{"formula": "orthorhombic Ag₇Al₃ (110) surface", "sg": "Pmm2, No. 25", "case": "7.1 Å thick layer", "xc": "r2SCAN+D3(BJ)", "work function φ [eV]": 4.48}
{"formula": "InGa2PAs2", "sg": "P3m1", "xc": "r2SCAN0", "calculated largest spacing between adjacent energy levels near the Fermi level [eV]": 1.585, "calculated occupied-unoccupied gap [eV]": 1.585}
{"formula": "cubic PtAg₃", "sg": "Pm-3m, No. 221", "case": "platinum-site palladium, substituted fraction x = 1/8", "xc": "HSE", "mean density of states in a window of roughly ±0.4 eV centred on EF [states/eV per atom]": 0.230}
{"formula": "Ta2Mo3S5Se5", "sg": "Cm", "xc": "rVV10", "mean density of states in a window of roughly ±0.4 eV centred on EF [states/eV per atom]": 0.429}
{"formula": "tetragonal Heusler FeRh₂Sn", "case": "neutral iron on the tin site, 32 atoms per supercell, pure elements as reference", "xc": "r²SCAN", "formation energy [eV]": 0.95}
{"formula": "monoclinic SrAgCrTe₃ (001) surface", "sg": "P2₁/m, No. 11", "case": "9.4 Å thick layer", "xc": "r2SCAN+rVV10", "total magnetic moment per atom [μB/atom]": 0.51}
{"formula": "Nb5Mo4", "sg": "P-3m1", "case": "(10-10) surface, 7.8 Å film", "xc": "r²SCAN", "work function φ [eV]": 3.78}
{"formula": "orthorhombic Pt₅Pd₄ (001) surface", "sg": "Immm, No. 71", "case": "17.5 Å thick layer", "xc": "GGA-PBEsol", "specific surface energy [J/m2]": 2.16}
{"formula": "tetragonal Pb₂ClF₅", "sg": "I4mm, No. 107", "xc": "HSE", "ρ [g/cc]": 4.587, "mean nearest-neighbor separation [angstrom]": 2.169, "a-axis length [angstrom]": 6.266, "lattice parameter c [angstrom]": 10.05, "average F nearest-neighbor distance [angstrom]": 2.091, "average Cl nearest-neighbor distance [angstrom]": 2.413}
{"formula": "orthorhombic ordered Cs₀.₂Rb₀.₈Br (010) surface", "sg": "Immm, No. 71", "case": "10.4 Å thick layer", "xc": "GGA-PBEsol", "CBM depth below vacuum [eV]": 1.53}
{"formula": "CoWP2", "sg": "P63/mmc", "xc": "r²SCAN", "remark": "doubtful", "mean density of states in a window of roughly ±0.2 eV centred on EF [states/eV per atom]": 0.412}
{"formula": "tetragonal Sr₂Ni₂GeSi", "sg": "P4mm, No. 99", "xc": "r²SCAN", "mean density of states in a window of roughly ±0.4 eV centred on EF [states/eV per atom]": 0.689}
{"formula": "monoclinic Ir₂Co (001) surface", "sg": "C2/m, No. 12", "case": "12.0 Å thick layer", "xc": "GGA-PBEsol", "total magnetic moment per atom [μB/atom]": 0.53}
{"formula": "tetragonal BeAg₂SnTe₄ (100) surface", "sg": "I-42m, No. 121", "case": "9.1 Å thick layer", "xc": "r²SCAN", "calculated smallest direct gap [eV]": 0.601}
{"formula": "orthorhombic ordered Sn₀.₂₅Si₀.₇₅ (010) surface", "sg": "Imm2, No. 44", "case": "H-terminated 19.8 Å slab", "xc": "N12-SX", "CBM depth below vacuum [eV]": 3.52}
{"formula": "trigonal TaNbW₂S₈", "sg": "P3m1, No. 156", "case": "neutral interstitial lithium, 36 atoms per supercell, pure elements as reference", "xc": "MACE-MPA-0 (machine-learned potential)", "remark": "doubtful: it includes the strain energy of another functional's geometry", "formation energy [eV]": -1.48}